r2SCAN+rVV10 gives the reaction GaCl2* → GaCl* + Cl* (decomposition of an adsorbed fragment; the group's Cl moves to a surface In atom that is three or more bonds from its site, and its Ga atom bonds to a surface N atom that is two bonds from its site) at two bonded surface atoms (In-H and N-GaCl2) on InN (101̄0) surface, otherwise clean (1.61 nm² surface cell) (remark: the surface rearranged as it relaxed) a zero-point correction to the activation barrier (from the start of the path) of -0.02 eV.
r2SCAN+rVV10 gives the reaction N-H* + BCl3 → N-BCl2* + HCl (first ligand exchange) on AlN(101̄0) slab whose top Al atoms each carry one NH₂ and whose top N atoms each carry one H (0.93 nm² supercell) a zero-point correction to the activation barrier (from the adsorbed state) of -0.13 eV and a zero-point correction to the adsorption energy before reaction of 0.10 eV.
r2SCAN+rVV10 predicts that the etch step (*O)SiF(CH3)2 + HF(g) + H2O(g) → *OH + H2O(g) + SiF2(CH3)2(g) (HF breaking the last Si-O back bond, with H2O as the proton's relay) on (101) surface of α-cristobalite SiO₂ with a single-silanol density of 4.9 nm⁻² (1.63 nm² surface cell) has a zero-point correction to the activation barrier (from the adsorbed state) of -0.05 eV, a zero-point correction to the transition-state energy (relative to the separated reactants) of 0.13 eV, a zero-point correction to the co-adsorption energy of both molecules before reaction of 0.18 eV and a zero-point correction to the reaction energy (from the separated reactants to the separated products) of 0.05 eV.
r2SCAN+rVV10 gives the reaction CH3* → CH2* + H* (decomposition of an adsorbed fragment; the group's H moves to a surface Ge atom that is bonded to its site, and its C atom bonds to a surface Ge atom that is bonded to its site) at neighbouring atoms of two dimers in one row (Ge-CH3 and Ge-H) on clean Ge(001)-(2×1) apart from the reaction site (2.56 nm² surface cell) a zero-point correction to the activation barrier of -0.14 eV and a zero-point correction to the reaction energy of -0.09 eV.
r2SCAN+rVV10 predicts that the reaction N-Si(SiCl3)Cl2* + N2H4 → N-Si(SiCl3)Cl(NHNH2)* + HCl (co-reactant's ligand exchange; following N-H* + Si2Cl6 → N-Si(SiCl3)Cl2* + HCl; the grafted Si is bonded to one NH of the surface; SiCl3 = trichlorosilyl) on β-Si₃N₄(0001) with 6.0 surface NH₂ and 6.0 surface NH species per square nanometre (1.50 nm² surface cell) has a zero-point correction to the activation barrier (from the adsorbed state) of -0.07 eV, a zero-point correction to the transition-state energy (relative to the separated reactants) of 0.05 eV, a zero-point correction to the adsorption energy before reaction of 0.12 eV and a zero-point correction to the reaction energy (from the separated reactants to the separated products) of -0.10 eV.
r2SCAN+rVV10 gives the etch step (*AsF)(*F)2InF → the surface without it + InF3(g) (InF3 leaving; once the site has reacted with 3 F2) on clean InAs(110) surface (1.57 nm² surface cell) (remark: it's only for a move to another site; the saddle covers only part of the step; the saddle may be that of another motion) a zero-point correction to the activation barrier of -0.03 eV.
r2SCAN+rVV10 gives the reaction AlCl3(g) → AlCl2* + Cl* (dissociative adsorption; AlCl2 goes to the C atom and Cl to the Si atom) at two bonded surface atoms (bare Si and bare C) on otherwise H-terminated 4H-SiC(112̄0) (1.07 nm² supercell) (remark: the saddle covers only a later part of the step) a zero-point correction to the activation barrier (from the start of the path) of -0.01 eV and a zero-point correction to the transition-state energy (relative to the separated reactants) of 0.06 eV.
r2SCAN+rVV10 gives the etch step H(g) → H (on its neighbour Si), with the surface's Si-Si parted (the first reaction of H• near the Si-Si back bond of (*Ge)(*GeCl)(*Si)SiCl) on (100)-(2×1) Si₀.₅Ge₀.₅ with one Cl on each dimer atom (1.22 nm² surface cell) (remark: one random arrangement of the alloy; the saddle may be that of another motion) a zero-point correction to the activation barrier (from the adsorbed state) of 0.01 eV and a zero-point correction to the transition-state energy (relative to the separated reactants) of 0.04 eV.
r2SCAN+rVV10 predicts that the reaction H2Se(g) → SeH* + H* (dissociative adsorption; SeH goes to the In atom and H to the P atom) at the two atoms of one dimer (bare In and bare P) on clean InP(001)-(2×4), heterodimer-terminated (2.77 nm² supercell) has a zero-point correction to the activation barrier (from the adsorbed state) of -0.07 eV, a zero-point correction to the transition-state energy (relative to the separated reactants) of -0.02 eV, a zero-point correction to the adsorption energy before reaction of 0.04 eV and a zero-point correction to the reaction energy (from the separated reactants to the product) of 0.05 eV.
r2SCAN+rVV10 gives the etch step Cl2(g) → Cl (on a further Si) + Cl (on its neighbour Si), with the surface's Si-Si and Si-Si parted, and Si-H formed (the first reaction of Cl2 near the Si-Si back bond of (*Si)3SiH) on (111) surface of silicon with one H atop every top-layer Si atom (1.15 nm² surface cell) a zero-point correction to the activation barrier (from the adsorbed state) of -0.01 eV, a zero-point correction to the transition-state energy (relative to the separated reactants) of 0.01 eV, a zero-point correction to the adsorption energy before reaction of 0.02 eV and a zero-point correction to the reaction energy (from the separated reactants to the product) of 0.03 eV.
r2SCAN+rVV10 gives the ligand transfer F* + SiCl(CH3)3 → Cl* + SiF(CH3)3, which hands Cl to a top Zr atom (originally bonded to 5 F and 3 O) on surface-fluorinated monoclinic ZrO₂(1̄11) (F coverage: 18.0 atoms/nm²) (1.33 nm² surface cell) (remark: the starting site has a lower form; the surface is metastable, as it has a lower form) a zero-point correction to the activation barrier (from the adsorbed state) of 0.01 eV, a zero-point correction to the transition-state energy (relative to the separated reactants) of 0.04 eV and a zero-point correction to the adsorption energy before reaction of 0.03 eV.
r2SCAN+rVV10 predicts that the ligand transfer F* + HI → I* + HF, which hands I to a top Al atom (originally bonded to 6 F) on α-AlF3(01-12) at its sixfold site (1.92 nm² cell) has a zero-point correction to the activation barrier (from the adsorbed state) of -0.05 eV, a zero-point correction to the transition-state energy (relative to the separated reactants) of 0.01 eV, a zero-point correction to the adsorption energy before reaction of 0.06 eV and a zero-point correction to the reaction energy (from the separated reactants to the separated products) of 0.05 eV.
r2SCAN+rVV10 gives the reaction O-AlEt2* + H2O → O-AlEt(OH)* + C2H6 (co-reactant's ligand exchange; following O-H* + AlEt3 → O-AlEt2* + C2H6; the grafted Al is bonded to one O and one OH of the surface) on amorphous Ta₂O₅ surface with an OH density of 4.7 nm⁻² (1.27 nm² surface cell) (remark: one patch of a glass that a learned potential made) a zero-point correction to the activation barrier (from the adsorbed state) of -0.10 eV, a zero-point correction to the transition-state energy (relative to the separated reactants) of 0.02 eV, a zero-point correction to the adsorption energy before reaction of 0.12 eV and a zero-point correction to the reaction energy (from the separated reactants to the separated products) of 0.07 eV.
r2SCAN+rVV10 gives the etch step CH3F(g) → CH3 (on 1 O) + F (on 3 La), with the surface's La-O formed (CH3F breaking its C-F bond) on bare hexagonal La2O3(0001) (1.20 nm² cell) a zero-point correction to the activation barrier (from the adsorbed state) of -0.06 eV, a zero-point correction to the transition-state energy (relative to the separated reactants) of -0.03 eV, a zero-point correction to the adsorption energy before reaction of 0.03 eV and a zero-point correction to the reaction energy (from the separated reactants to the product) of 0.04 eV.
r2SCAN+rVV10 gives the reaction O-H* + Ge(OEt)4 → O-Ge(OEt)3* + EtOH (first ligand exchange) on hydroxylated α-Al₂O₃(0001) surface bearing 15.3 bridging OH per nm² (1.37 nm² supercell) a zero-point correction to the activation barrier (from the adsorbed state) of -0.11 eV, a zero-point correction to the transition-state energy (relative to the separated reactants) of -0.13 eV, a zero-point correction to the adsorption energy before reaction of -0.02 eV and a zero-point correction to the reaction energy (from the separated reactants to the separated products) of -0.02 eV.